Computed values

Within DFT (r2SCAN), Ag4MnSb2S6 (P21/c) is found to have a u_rms(Ag) along a at 298 K of 0.182 angstrom, a root-mean-square displacement of silver atoms along b at 298 K of 0.153 angstrom, a root-mean-square displacement of silver along the c axis at 298 K of 0.200 angstrom, a u_rms(Mn) along a at 298 K of 0.122 angstrom, a root-mean-square displacement of manganese atoms along b at 298 K of 0.123 angstrom and a root-mean-square displacement of manganese along the c axis at 298 K of 0.125 angstrom. Fe2(C2O4)(HPO4)2·2H2O (P-1) was studied in r²SCAN+U+rVV10, where its u_rms(C) along a at 298 K equals 0.094 angstrom, its root-mean-square displacement of carbon atoms along b at 298 K equals 0.096 angstrom, its root-mean-square displacement of carbon along the c axis at 298 K equals 0.096 angstrom, its u_rms(P) along a at 298 K equals 0.096 angstrom, its root-mean-square displacement of phosphorus atoms along b at 298 K equals 0.092 angstrom and its root-mean-square displacement of phosphorus along the c axis at 298 K equals 0.082 angstrom. β-Y2NCl3 was studied in DFT (r2SCAN), where its u_rms(Y) along a at 298 K equals 0.108 angstrom, its root-mean-square displacement of yttrium atoms along b at 298 K equals 0.081 angstrom, its root-mean-square displacement of yttrium along the c axis at 298 K equals 0.100 angstrom, its u_rms(N) along a at 298 K equals 0.110 angstrom, its root-mean-square displacement of nitrogen atoms along b at 298 K equals 0.087 angstrom and its root-mean-square displacement of nitrogen along the c axis at 298 K equals 0.101 angstrom. Within r²SCAN+rVV10, CsFe2S3 (Cmcm) is found to have a u_rms(Cs) along a at 298 K of 0.141 angstrom, a root-mean-square displacement of cesium atoms along b at 298 K of 0.154 angstrom, a root-mean-square displacement of cesium along the c axis at 298 K of 0.138 angstrom, a u_rms(Fe) along a at 298 K of 0.112 angstrom, a root-mean-square displacement of iron atoms along b at 298 K of 0.138 angstrom and a root-mean-square displacement of iron along the c axis at 298 K of 0.089 angstrom. Within DFT (r2SCAN), Ba2LaPaO6 (P21/c) is found to have a u_rms(Ba) along a at 298 K of 0.093 angstrom, a root-mean-square displacement of barium atoms along b at 298 K of 0.099 angstrom, a root-mean-square displacement of barium along the c axis at 298 K of 0.095 angstrom, a u_rms(La) along a at 298 K of 0.073 angstrom, a root-mean-square displacement of lanthanum atoms along b at 298 K of 0.072 angstrom and a root-mean-square displacement of lanthanum along the c axis at 298 K of 0.075 angstrom. Mg2PN3 (Cmc21) was studied in DFT (r2SCAN), where its u_rms(N) along a at 298 K equals 0.068 angstrom, its root-mean-square displacement of nitrogen atoms along b at 298 K equals 0.065 angstrom and its root-mean-square displacement of nitrogen along the c axis at 298 K equals 0.072 angstrom. Within r²SCAN+U, MnFeF5·2H2O (Imma) is found to have a u_rms(F) along a at 298 K of 0.112 angstrom, a root-mean-square displacement of fluorine atoms along b at 298 K of 0.131 angstrom and a root-mean-square displacement of fluorine along the c axis at 298 K of 0.139 angstrom. Ba3LaS4 (P2/c) was studied in r²SCAN+rVV10, where its u_rms(S) along a at 298 K equals 0.099 angstrom, its root-mean-square displacement of sulfur atoms along b at 298 K equals 0.098 angstrom and its root-mean-square displacement of sulfur along the c axis at 298 K equals 0.100 angstrom. C4H8Cl2CoO2 (C2/c) was studied in r²SCAN+rVV10, where its u_rms(C) along a at 298 K equals 0.131 angstrom, its root-mean-square displacement of carbon atoms along b at 298 K equals 0.127 angstrom, its root-mean-square displacement of carbon along the c axis at 298 K equals 0.150 angstrom, its u_rms(O) along a at 298 K equals 0.131 angstrom, its root-mean-square displacement of oxygen atoms along b at 298 K equals 0.123 angstrom and its root-mean-square displacement of oxygen along the c axis at 298 K equals 0.154 angstrom. MnGa2WO8 (Cmmm) was studied in r²SCAN+U, where its u_rms(W) along a at 298 K equals 0.048 angstrom, its root-mean-square displacement of tungsten atoms along b at 298 K equals 0.077 angstrom, its root-mean-square displacement of tungsten along the c axis at 298 K equals 0.055 angstrom, its u_rms(O) along a at 298 K equals 0.068 angstrom, its root-mean-square displacement of oxygen atoms along b at 298 K equals 0.078 angstrom and its root-mean-square displacement of oxygen along the c axis at 298 K equals 0.062 angstrom. Within DFT (r2SCAN), SrLaGa3O7 (Cmm2) is found to have a u_rms(Sr) along a at 298 K of 0.112 angstrom, a root-mean-square displacement of strontium atoms along b at 298 K of 0.079 angstrom, a root-mean-square displacement of strontium along the c axis at 298 K of 0.089 angstrom, a u_rms(La) along a at 298 K of 0.069 angstrom, a root-mean-square displacement of lanthanum atoms along b at 298 K of 0.097 angstrom and a root-mean-square displacement of lanthanum along the c axis at 298 K of 0.081 angstrom. Within DFT (r2SCAN), InAl(BO3)2 (R-3) is found to have a root-mean-square displacement of indium along the c axis at 298 K of 0.059 angstrom, an rms thermal displacement of In atoms normal to the c axis at 298 K of 0.059 angstrom, a root-mean-square displacement of aluminum along the c axis at 298 K of 0.061 angstrom, an rms thermal displacement of Al atoms normal to the c axis at 298 K of 0.056 angstrom, a root-mean-square displacement of boron along the c axis at 298 K of 0.070 angstrom and an rms thermal displacement of B atoms normal to the c axis at 298 K of 0.058 angstrom. Within DFT (r2SCAN), ScNiGe (Pnma) is found to have a u_rms(Ge) along a at 298 K of 0.081 angstrom, a root-mean-square displacement of germanium atoms along b at 298 K of 0.066 angstrom and a root-mean-square displacement of germanium along the c axis at 298 K of 0.072 angstrom. Na2SeO4 (Fddd) was studied in DFT (r2SCAN), where its u_rms(Na) along a at 298 K equals 0.128 angstrom, its root-mean-square displacement of sodium atoms along b at 298 K equals 0.147 angstrom, its root-mean-square displacement of sodium along the c axis at 298 K equals 0.122 angstrom, its u_rms(Se) along a at 298 K equals 0.092 angstrom, its root-mean-square displacement of selenium atoms along b at 298 K equals 0.103 angstrom and its root-mean-square displacement of selenium along the c axis at 298 K equals 0.095 angstrom. Within DFT (r2SCAN), Mg2HgZnS4 (I-42m) is found to have a root-mean-square displacement of magnesium along the c axis at 298 K of 0.114 angstrom, an rms thermal displacement of Mg atoms normal to the c axis at 298 K of 0.113 angstrom, a root-mean-square displacement of mercury along the c axis at 298 K of 0.157 angstrom, an rms thermal displacement of Hg atoms normal to the c axis at 298 K of 0.135 angstrom, a root-mean-square displacement of zinc along the c axis at 298 K of 0.114 angstrom and an rms thermal displacement of Zn atoms normal to the c axis at 298 K of 0.113 angstrom. Within r²SCAN+rVV10, CaBi2 (Cmcm) is found to have a u_rms(Ca) along a at 298 K of 0.119 angstrom, a root-mean-square displacement of calcium atoms along b at 298 K of 0.127 angstrom, a root-mean-square displacement of calcium along the c axis at 298 K of 0.127 angstrom, a u_rms(Bi) along a at 298 K of 0.113 angstrom, a root-mean-square displacement of bismuth atoms along b at 298 K of 0.129 angstrom and a root-mean-square displacement of bismuth along the c axis at 298 K of 0.111 angstrom. geikielite (MgTiO3) (R-3) was studied in DFT (r2SCAN), where its root-mean-square displacement of magnesium along the c axis at 298 K equals 0.073 angstrom, its rms thermal displacement of Mg atoms normal to the c axis at 298 K equals 0.071 angstrom, its root-mean-square displacement of titanium along the c axis at 298 K equals 0.061 angstrom, its rms thermal displacement of Ti atoms normal to the c axis at 298 K equals 0.061 angstrom, its root-mean-square displacement of oxygen along the c axis at 298 K equals 0.073 angstrom and its rms thermal displacement of O atoms normal to the c axis at 298 K equals 0.069 angstrom. Within r²SCAN+U, Nd2CoPtO6 (P21/c) is found to have a u_rms(Nd) along a at 298 K of 0.074 angstrom, a root-mean-square displacement of neodymium atoms along b at 298 K of 0.068 angstrom, a root-mean-square displacement of neodymium along the c axis at 298 K of 0.073 angstrom, a u_rms(Co) along a at 298 K of 0.071 angstrom, a root-mean-square displacement of cobalt atoms along b at 298 K of 0.071 angstrom and a root-mean-square displacement of cobalt along the c axis at 298 K of 0.071 angstrom. Within DFT (r2SCAN), DyZnPO (R-3m) is found to have a root-mean-square displacement of oxygen along the c axis at 298 K of 0.073 angstrom and an rms thermal displacement of O atoms normal to the c axis at 298 K of 0.079 angstrom. Mg2SiO4 (P-3m1) was studied in DFT (r2SCAN), where its root-mean-square displacement of magnesium along the c axis at 298 K equals 0.071 angstrom, its rms thermal displacement of Mg atoms normal to the c axis at 298 K equals 0.078 angstrom, its root-mean-square displacement of silicon along the c axis at 298 K equals 0.051 angstrom, its rms thermal displacement of Si atoms normal to the c axis at 298 K equals 0.064 angstrom, its root-mean-square displacement of oxygen along the c axis at 298 K equals 0.065 angstrom and its rms thermal displacement of O atoms normal to the c axis at 298 K equals 0.073 angstrom. TbCoO3 (Pnma) was studied in r²SCAN+U, where its u_rms(Tb) along a at 298 K equals 0.060 angstrom, its root-mean-square displacement of terbium atoms along b at 298 K equals 0.059 angstrom, its root-mean-square displacement of terbium along the c axis at 298 K equals 0.063 angstrom, its u_rms(Co) along a at 298 K equals 0.051 angstrom, its root-mean-square displacement of cobalt atoms along b at 298 K equals 0.049 angstrom and its root-mean-square displacement of cobalt along the c axis at 298 K equals 0.051 angstrom. NaSmTe2 (R-3m) was studied in r²SCAN+rVV10, where its root-mean-square displacement of sodium along the c axis at 298 K equals 0.148 angstrom, its rms thermal displacement of Na atoms normal to the c axis at 298 K equals 0.159 angstrom, its root-mean-square displacement of samarium along the c axis at 298 K equals 0.122 angstrom, its rms thermal displacement of Sm atoms normal to the c axis at 298 K equals 0.100 angstrom, its root-mean-square displacement of tellurium along the c axis at 298 K equals 0.109 angstrom and its rms thermal displacement of Te atoms normal to the c axis at 298 K equals 0.105 angstrom. Within DFT (r2SCAN), β-Y2Si2O7 (C2/m) is found to have a u_rms(Y) along a at 298 K of 0.063 angstrom, a root-mean-square displacement of yttrium atoms along b at 298 K of 0.066 angstrom, a root-mean-square displacement of yttrium along the c axis at 298 K of 0.077 angstrom, a u_rms(Si) along a at 298 K of 0.060 angstrom, a root-mean-square displacement of silicon atoms along b at 298 K of 0.071 angstrom and a root-mean-square displacement of silicon along the c axis at 298 K of 0.061 angstrom. VO(SeO3)·H2O (P-1) was studied in r²SCAN+U+rVV10, where its u_rms(V) along a at 298 K equals 0.095 angstrom, its root-mean-square displacement of vanadium atoms along b at 298 K equals 0.092 angstrom, its root-mean-square displacement of vanadium along the c axis at 298 K equals 0.074 angstrom, its u_rms(H) along a at 298 K equals 0.221 angstrom, its root-mean-square displacement of hydrogen atoms along b at 298 K equals 0.180 angstrom and its root-mean-square displacement of hydrogen along the c axis at 298 K equals 0.203 angstrom.